Computed values

When Co4C (space group Pm-3m) is calculated with PBE, the lattice constant a is 3.728 Å, the density is 7.940 g/cm³, the mean distance to the nearest neighbour is 2.018 Å and the mean distance from Co to its 2 nearest neighbours is 2.057 Å.
We ran r²SCAN on gallium replacing aluminum (GaAl) in In₂AlSb₃ (space group I4̄m2) (1 in 5) and found that its lattice constant a is 4.539 Å, its lattice constant c is 19.32 Å, its mean distance from the doped site to its 4 nearest neighbours is 2.696 Å and its change in volume per atom is -0.070 %.